DFT results

According to r2SCAN meta-GGA, Al4CuPdY2 [Amm2] has a ratio of absorption cross-section to particle volume for a small sphere suspended in water at wavelengths of 400 to 700 nm of 15 μm²/μm³ and a ratio of absorption cross-section to particle volume for a small sphere suspended in water at wavelengths of 700 to 1350 nm of 4.0 μm²/μm³. At the r2SCAN meta-GGA level, Ba2GeSi [P21/m] shows a ratio of absorption cross-section to particle volume for a small sphere suspended in water at wavelengths of 400 to 700 nm of 12 μm²/μm³ and a ratio of absorption cross-section to particle volume for a small sphere suspended in water at wavelengths of 700 to 1350 nm of 4.9 μm²/μm³. At the r2SCAN meta-GGA level, AuNi2PtSc4 [R-3m] shows a ratio of absorption cross-section to particle volume for a small sphere suspended in water at wavelengths of 400 to 700 nm of 25 μm²/μm³ and a ratio of absorption cross-section to particle volume for a small sphere suspended in water at wavelengths of 700 to 1350 nm of 8.4 μm²/μm³. At the r2SCAN meta-GGA level, Ba3Ag3In [Cmcm] shows a ratio of absorption cross-section to particle volume for a small sphere suspended in water at wavelengths of 400 to 700 nm of 36 μm²/μm³ and a ratio of absorption cross-section to particle volume for a small sphere suspended in water at wavelengths of 700 to 1350 nm of 6.2 μm²/μm³. At the r2SCAN meta-GGA level, RhSr2Zn2 [C2/m] shows a ratio of absorption cross-section to particle volume for a small sphere suspended in water at wavelengths of 400 to 700 nm of 24 μm²/μm³ and a ratio of absorption cross-section to particle volume for a small sphere suspended in water at wavelengths of 700 to 1350 nm of 7.4 μm²/μm³. At the r2SCAN meta-GGA level, TaNb12Ir3 [Pmmm] shows a ratio of absorption cross-section to particle volume for a small sphere suspended in water at wavelengths of 400 to 700 nm of 9.6 μm²/μm³ and a ratio of absorption cross-section to particle volume for a small sphere suspended in water at wavelengths of 700 to 1350 nm of 2.9 μm²/μm³. According to r2SCAN meta-GGA, GaGePd2Sr [P4/nmm] has a ratio of absorption cross-section to particle volume for a small sphere suspended in water at wavelengths of 400 to 700 nm of 38 μm²/μm³ and a ratio of absorption cross-section to particle volume for a small sphere suspended in water at wavelengths of 700 to 1350 nm of 4.4 μm²/μm³. At the r2SCAN meta-GGA level, Fe5V3 [Cmmm] shows a ratio of absorption cross-section to particle volume for a small sphere suspended in water at wavelengths of 400 to 700 nm of 9.8 μm²/μm³ and a ratio of absorption cross-section to particle volume for a small sphere suspended in water at wavelengths of 700 to 1350 nm of 5.1 μm²/μm³. According to r²SCAN+rVV10, Ba4Bi2N [I4/mmm] has a ratio of absorption cross-section to particle volume for a small sphere suspended in water at wavelengths of 400 to 700 nm of 11 μm²/μm³ and a ratio of absorption cross-section to particle volume for a small sphere suspended in water at wavelengths of 700 to 1350 nm of 7.3 μm²/μm³. According to r2SCAN meta-GGA, Pd3Cu2Au3 [Immm] has a ratio of absorption cross-section to particle volume for a small sphere suspended in water at wavelengths of 400 to 700 nm of 20 μm²/μm³ and a ratio of absorption cross-section to particle volume for a small sphere suspended in water at wavelengths of 700 to 1350 nm of 4.7 μm²/μm³. At the r2SCAN meta-GGA level, Al4PdZn [I41/amd] shows a ratio of absorption cross-section to particle volume for a small sphere suspended in water at wavelengths of 400 to 700 nm of 13 μm²/μm³ and a ratio of absorption cross-section to particle volume for a small sphere suspended in water at wavelengths of 700 to 1350 nm of 6.2 μm²/μm³. At the r2SCAN meta-GGA level, Al2CrPd [P4/mmm] shows a ratio of absorption cross-section to particle volume for a small sphere suspended in water at wavelengths of 400 to 700 nm of 14 μm²/μm³ and a ratio of absorption cross-section to particle volume for a small sphere suspended in water at wavelengths of 700 to 1350 nm of 6.0 μm²/μm³. At the r2SCAN meta-GGA level, Co4GaTi3 [R-3m] shows a ratio of absorption cross-section to particle volume for a small sphere suspended in water at wavelengths of 400 to 700 nm of 7.3 μm²/μm³ and a ratio of absorption cross-section to particle volume for a small sphere suspended in water at wavelengths of 700 to 1350 nm of 3.3 μm²/μm³. At the r2SCAN meta-GGA level, Ag5CuSe4 [Immm] shows a ratio of absorption cross-section to particle volume for a small sphere suspended in water at wavelengths of 400 to 700 nm of 11 μm²/μm³ and a ratio of absorption cross-section to particle volume for a small sphere suspended in water at wavelengths of 700 to 1350 nm of 16 μm²/μm³. According to r2SCAN meta-GGA, La2PtZn2 [C2/m] has a ratio of absorption cross-section to particle volume for a small sphere suspended in water at wavelengths of 400 to 700 nm of 28 μm²/μm³ and a ratio of absorption cross-section to particle volume for a small sphere suspended in water at wavelengths of 700 to 1350 nm of 4.7 μm²/μm³. According to r2SCAN meta-GGA, Co3Cu3Te8 [R-3m] has a ratio of absorption cross-section to particle volume for a small sphere suspended in water at wavelengths of 400 to 700 nm of 19 μm²/μm³ and a ratio of absorption cross-section to particle volume for a small sphere suspended in water at wavelengths of 700 to 1350 nm of 6.8 μm²/μm³. At the r2SCAN meta-GGA level, MgZn2-type Ru2Sc shows a ratio of absorption cross-section to particle volume for a small sphere suspended in water at wavelengths of 400 to 700 nm of 9.8 μm²/μm³ and a ratio of absorption cross-section to particle volume for a small sphere suspended in water at wavelengths of 700 to 1350 nm of 3.0 μm²/μm³. At the r2SCAN meta-GGA level, CGa2NV4 [P-3m1] shows a ratio of absorption cross-section to particle volume for a small sphere suspended in water at wavelengths of 400 to 700 nm of 11 μm²/μm³ and a ratio of absorption cross-section to particle volume for a small sphere suspended in water at wavelengths of 700 to 1350 nm of 6.2 μm²/μm³. At the r2SCAN meta-GGA level, Au2Sc2Y [P4/mbm] shows a ratio of absorption cross-section to particle volume for a small sphere suspended in water at wavelengths of 400 to 700 nm of 28 μm²/μm³ and a ratio of absorption cross-section to particle volume for a small sphere suspended in water at wavelengths of 700 to 1350 nm of 4.5 μm²/μm³. At the r2SCAN meta-GGA level, Tb4Co3Ga16 [P4/mmm] shows a ratio of absorption cross-section to particle volume for a small sphere suspended in water at wavelengths of 400 to 700 nm of 9.5 μm²/μm³ and a ratio of absorption cross-section to particle volume for a small sphere suspended in water at wavelengths of 700 to 1350 nm of 3.3 μm²/μm³. At the r2SCAN meta-GGA level, IrPd2Al8 [C2/m] shows a ratio of absorption cross-section to particle volume for a small sphere suspended in water at wavelengths of 400 to 700 nm of 14 μm²/μm³ and a ratio of absorption cross-section to particle volume for a small sphere suspended in water at wavelengths of 700 to 1350 nm of 5.1 μm²/μm³. At the r2SCAN meta-GGA level, Cr2C (dichromium carbide) [P-3m1] shows a ratio of absorption cross-section to particle volume for a small sphere suspended in water at wavelengths of 400 to 700 nm of 11 μm²/μm³ and a ratio of absorption cross-section to particle volume for a small sphere suspended in water at wavelengths of 700 to 1350 nm of 3.8 μm²/μm³. According to r2SCAN meta-GGA, Ba2GePdRh [P4/nmm] has a ratio of absorption cross-section to particle volume for a small sphere suspended in water at wavelengths of 400 to 700 nm of 18 μm²/μm³ and a ratio of absorption cross-section to particle volume for a small sphere suspended in water at wavelengths of 700 to 1350 nm of 7.9 μm²/μm³. At the r2SCAN meta-GGA level, Ge2S3SbY6 [C2/m] shows a ratio of absorption cross-section to particle volume for a small sphere suspended in water at wavelengths of 400 to 700 nm of 15 μm²/μm³ and a ratio of absorption cross-section to particle volume for a small sphere suspended in water at wavelengths of 700 to 1350 nm of 6.4 μm²/μm³. According to r2SCAN meta-GGA, Au5Ca6Zn [Immm] has a ratio of absorption cross-section to particle volume for a small sphere suspended in water at wavelengths of 400 to 700 nm of 42 μm²/μm³ and a ratio of absorption cross-section to particle volume for a small sphere suspended in water at wavelengths of 700 to 1350 nm of 3.8 μm²/μm³. At the r2SCAN meta-GGA level, Co2C (dicobalt carbide) [Pnnm] shows a ratio of absorption cross-section to particle volume for a small sphere suspended in water at wavelengths of 400 to 700 nm of 12 μm²/μm³ and a ratio of absorption cross-section to particle volume for a small sphere suspended in water at wavelengths of 700 to 1350 nm of 4.4 μm²/μm³. At the r2SCAN meta-GGA level, HfTiMoPt [F-43m] shows a ratio of absorption cross-section to particle volume for a small sphere suspended in water at wavelengths of 400 to 700 nm of 9.1 μm²/μm³ and a ratio of absorption cross-section to particle volume for a small sphere suspended in water at wavelengths of 700 to 1350 nm of 3.3 μm²/μm³. According to r2SCAN meta-GGA, AgPt2S4 [Fd-3m] has a ratio of absorption cross-section to particle volume for a small sphere suspended in water at wavelengths of 400 to 700 nm of 12 μm²/μm³ and a ratio of absorption cross-section to particle volume for a small sphere suspended in water at wavelengths of 700 to 1350 nm of 9.0 μm²/μm³. At the r2SCAN meta-GGA level, CuNaSTe2Zr [C2/m] shows a ratio of absorption cross-section to particle volume for a small sphere suspended in water at wavelengths of 400 to 700 nm of 15 μm²/μm³ and a ratio of absorption cross-section to particle volume for a small sphere suspended in water at wavelengths of 700 to 1350 nm of 3.1 μm²/μm³. According to r2SCAN meta-GGA, Ti2IrPdCu2Al2 [P-4m2] has a ratio of absorption cross-section to particle volume for a small sphere suspended in water at wavelengths of 400 to 700 nm of 14 μm²/μm³ and a ratio of absorption cross-section to particle volume for a small sphere suspended in water at wavelengths of 700 to 1350 nm of 4.1 μm²/μm³. According to r2SCAN meta-GGA, Ga11Hf3ZnZr [P4mm] has a ratio of absorption cross-section to particle volume for a small sphere suspended in water at wavelengths of 400 to 700 nm of 8.4 μm²/μm³ and a ratio of absorption cross-section to particle volume for a small sphere suspended in water at wavelengths of 700 to 1350 nm of 3.7 μm²/μm³. At the r2SCAN meta-GGA level, B6Dy2Ni3 [Cmmm] shows a ratio of absorption cross-section to particle volume for a small sphere suspended in water at wavelengths of 400 to 700 nm of 19 μm²/μm³ and a ratio of absorption cross-section to particle volume for a small sphere suspended in water at wavelengths of 700 to 1350 nm of 4.6 μm²/μm³.